{"compound": "Cu7Ga", "space_group": "Fm-3m", "method": "vdW-DF3-opt1", "calculated band gap [eV]": 0.00}
{"compound": "magnesium gallate", "space_group": "#63", "system": "using the MgAl2O4 cell parameters", "method": "r2SCAN", "ε_s": 16.5, "observed": "unstrained MgGa2O4 (spinel, Fd-3m): static permittivity 9.3 (maximum value among ceramics)"}